We ran r2SCAN on lithium-doped ZnO with a dopant concentration of 10^18.1 cm⁻³, annealed at 900 °C after growth at 1000 °C, an anion share of 0.9 and a hydrogen partial pressure of 10^0 bar (remark: hydrogen from H2 or its compound with the anion, whichever gives it the lower chemical potential) and found that its position of the Fermi level at 300 K is 0.172 eV, its acceptor depth is 0.234 eV, its log₁₀ of the solubility C_sol in cm⁻³ is 20.82 and its supersaturation in energy terms is -1.14 eV.

We ran r2SCAN on magnesium-doped GaN with a dopant concentration of 10^15.3 cm⁻³, annealed at 950 °C after growth at 1050 °C, an anion share of 1 and a hydrogen partial pressure of 10^0 bar (remark: hydrogen from H2 or its compound with the anion, whichever gives it the lower chemical potential) and found that its position of the Fermi level at 300 K is 0.282 eV and its acceptor depth is 0.218 eV.

When GeO2, doped with 10^16 cm⁻³ Al, grown at 900 °C with anion share 1 and 10^−0.5 bar of hydrogen, annealed at 900 °C is calculated with r2SCAN (remark: hydrogen from H2 or its compound with the anion, whichever gives it the lower chemical potential), the position of the Fermi level at 300 K is 0.217 eV, the acceptor depth is 0.112 eV and the log₁₀ of the solubility C_sol in cm⁻³ is 20.30.